Computed values

As2Te2Se [R-3m], (0001) surface / r2SCAN+rVV10 / E_surf 0.18 J/m^2
UMg16Al12 [I-43m] / r²SCAN (remark: the magnetic order is undecided) / magnetic moment per atom 0.10 μ_B/atom
Sc4GeTe4 [C2/m] / r2SCAN+rVV10 / mass density 5.30 g/cm^3 / energy above the lowest-energy combination of other phases 4 meV/atom / cohesive energy 4.76 eV atom⁻¹ / DOS at the Fermi level 0.09 per eV per atom
Sc6CN2 [C2/m] / HSE / calculated Eg 0.00 eV
Ba2Rh2Sn [C2/c] / r²SCAN / bulk modulus B 58 GPa
CoNbO4 [C2/m] / r2SCAN+rVV10 / magnetic moment per atom 0.00 μ_B/atom
M-NdTaO4 / r²SCAN (remark: 4f moments left out) / magnetic moment per atom 0.00 μ_B/atom
Ge2SiSe6 [C2/c] / HSE / calculated Eg 1.99 eV
Cu2BeSnTe4 [I-42m] / HSE / calculated direct band gap 0.40 eV / calculated band gap with SOC 0.08 eV
Pb4TeBr6 [Cm] / HSE / calculated Eg 2.32 eV
Li2Cr3TiO8 [C2/m] / HSE / magnetic moment per atom 0.00 μ_B/atom
BaIBr(102) slab [Pnma] / r2SCAN+rVV10 / E_surf 0.39 J/m^2
Pd3Sn4 [C2/m] / r²SCAN / mass density 9.15 g/cm^3 / energy above the lowest-energy combination of other phases 8 meV/atom / cohesive energy 4.04 eV atom⁻¹ / DOS at the Fermi level 0.32 per eV per atom
ordered PtSe0.5S0.5 [P-4m2] / HSE / calculated Eg 1.38 eV
BaGaBi2 [C2/c] / HSE06 with spin-orbit coupling / calculated Eg 0.00 eV
Sr4Ni [Cmcm] / r2SCAN+rVV10 / modulus of rigidity 10 GPa / E-modulus 25 GPa